Calculated properties

According to r2SCAN-D4/SMD//B3LYP-D4 with no outer waters, the aqueous complexation reaction [Cr(NH3)2(H2O)4]3+ + NH3 = [Cr(NH3)3(H2O)3]3+ + H2O (remark: the same calculation in ωB97M-V/SMD missed its lab check; the method's mean absolute error on like measurements is 8.8 log units) has a log10 of the association constant at 25 °C of 7.1.
According to r2SCAN-D4/SMD//B3LYP-D4 with 12 explicit outer waters, the aqueous equilibrium [Y(H2O)8]³⁺ + C6H5O7³⁻ ⇌ [Y(C6H5O7)(H2O)5] + 3 H2O (ligand, in any protonation state: citrate) (remark: the same calculation in ωB97M-V/SMD missed its lab check; the method's mean absolute error on like measurements is 1.9 log units) has a log10 of the association constant at 25 °C of 14.8.
According to ωB97M-V/C-PCM//B3LYP-D4 with no outer waters, the aqueous equilibrium [SnCl4(H2O)2] + Cl⁻ ⇌ [SnCl5(H2O)]⁻ + H2O (remark: the same calculation in ωB97M-V/SMD missed its lab check) has a log10 of the association constant at 25 °C of 8.9.
According to DLPNO-CCSD(T)/CBS//B3LYP-D4 plus ωB97M-V/SMD solvation with no outer waters, the solution equilibrium [Al(H2O)6]^3+ + C6H5O3^- <=> [Al(C6H5O3)(H2O)4]^2+ + 2 H2O with water as the solvent (ligand, in any protonation state: maltolate) (remark: the same calculation in ωB97M-V/SMD missed its lab check; the method's mean absolute error on like measurements is 9.5 log units) has a log10 of the association constant at 25 °C of 24.4.
At the ωB97M-V/SMD//B3LYP-D4 with 12 explicit outer waters level, the reaction [Fe(CN)(H2O)5]²⁺ + CN⁻ ⇌ [Fe(CN)2(H2O)4]⁺ + H2O in aqueous solution (ligand, in any protonation state: cyanide) (remark: this method missed its lab check; the method's mean absolute error on like measurements is 1.8 log units; a structure keeps a stray imaginary mode) shows a log10 of the association constant at 25 °C of 3.9 and a ΔG° of reaction at 25 °C of -22.4 kJ mol⁻¹.
According to DLPNO-CCSD(T)/CBS//B3LYP-D4 plus ωB97M-V/SMD solvation with no outer waters, the aqueous equilibrium [In(H2O)6]³⁺ + CN⁻ ⇌ [In(CN)(H2O)6]²⁺ (ligand, in any protonation state: cyanide) (remark: the same calculation in ωB97M-V/SMD missed its lab check; the method's mean absolute error on like measurements is 9.5 log units) has a log10 of the association constant at 25 °C of 13.3.
According to LC-ωPBE-D3(BJ)/SMD//B3LYP-D4 with no outer waters, aqueous ligand substitution ([Ni(HO2)2(H2O)4] + HO2⁻ = [Ni(HO2)3(H2O)3]⁻ + H2O) (ligand, in any protonation state: peroxide) (remark: the same calculation in ωB97M-V/SMD missed its lab check; the method's mean absolute error on like measurements is 8.8 log units) has a log10 of the association constant at 25 °C of 8.5.
At the ωB97M-V/SMD//B3LYP-D4 with 12 explicit outer waters plus a DLPNO-CCSD(T) correction found without them level, ZnCl(H2O)5+ + Cl- = ZnCl2(H2O)2 + 3 H2O (aqueous) (remark: the same calculation in ωB97M-V/SMD missed its lab check; the method's mean absolute error on like measurements is 2.3 log units) shows a log10 of the association constant at 25 °C of 4.5.